Compound & System & Theory & Remark & Result \\
\hline
dissociation of adsorbed NH₃ into adsorbed NH₂ and H on N(CH₃)₂-precovered Mo(110) (4.5 N(CH₃)₂ per nm²) & in-plane cell area 1.12 nm² & optB88-vdW//rev-vdW-DF2 & not checked against measurements; the layer rearranges into a higher form than its reference, and a lower one may exist & Δ_rE for separately adsorbed species -1.01 eV \\
the reaction cyclo[C(C(C)(CH))CHCHCCHCH]* → CHCHC(C(C)(CH))CHCHC* on Ru(10-11) & - & optB88-vdW//rev-vdW-DF2 & not checked against measurements & Δ_rE for separately adsorbed species -0.27 eV \\
Rh(111) surface, no adsorbates or surface termination groups & reaction SiH2Cl* → SiH2* + Cl* (further dissociation; following SiH2Cl2 → SiH2Cl* + Cl*; the grafted Si is bonded to three Rh of the surface), A = 0.99 nm² per surface cell & rev-vdW-DF2//r2SCAN+rVV10 & not checked against measurements; its electronic state is in doubt; r2SCAN+rVV10's magnetism here may be an artefact & reaction energy ΔE -0.52 eV \\
otherwise adsorbate-free Si(001)-(2×1) & reaction GeH2* → GeH* + H* (decomposition of an adsorbed fragment; the group's H moves to a surface Si atom that is two bonds from its site) bridging the two atoms of one dimer (Si and Si), A = 2.36 nm² per surface cell & rev-vdW-DF2//r2SCAN+rVV10 & not checked against measurements; the path was followed in a higher electronic state & reaction energy ΔE -0.33 eV \\
the reaction Me-amd* + H2O2* → HMe-amd* + OOH* on Ir(111) & HMe-amd: N,N'-dimethylacetamidine, Me-amd: N,N'-dimethylacetamidinate & optB88-vdW//rev-vdW-DF2 & not checked against measurements & Δ_rE for separately adsorbed species 0.14 eV \\
amorphous SiO₂ film surface with an areal OH density of 4.1/nm² & reaction O-H* + Ir(acac)3 → O-Ir(acac)2* + Hacac (Ir(acac)3 = tris(acetylacetonato)iridium) at a full inhibitor layer of (dimethylamino)trimethylsilane (bound by SiMe3(NMe2) + H* → SiC3H9* + C2H7N; 2.8 per nm²), less one molecule per cell,, A = 1.45 nm² per cell & optB88-vdW//r2SCAN+rVV10 & not checked against measurements; one patch of a glass that a learned potential made; the slab has a lower form & ΔE, separated reactants → adsorbed products 0.01 eV; ΔE_rxn (separated reactants → separated products) 1.08 eV \\